Calculated properties

B3LYP-D4/C-PCM with 12 explicit outer waters run on aqueous [MoO(C6H4O2)(OH)(H2O)2] complex, octahedral, doublet, ligand bound by 2 phenolic O; ligand, in any protonation state: catecholate finished: mean Mo–O(phenolic) bond length = 1.998 Å, average molybdenum–oxo bond length = 1.689 Å, mean bond length ⟨Mo–OH⟩ = 1.966 Å, mean molybdenum–oxygen distance for inner-sphere water ligands = 2.302 Å, number of solute–H···OH₂ hydrogen bonds to the outer waters = 5, number of HOH···solute hydrogen bonds from the outer waters = 4